ThGa2 in I41/amd, no. 141 by r2SCAN meta-GGA -> smallest gallium–gallium separation d_min 2.44 Å, first-neighbor distance r(Th–Ga) 3.24 Å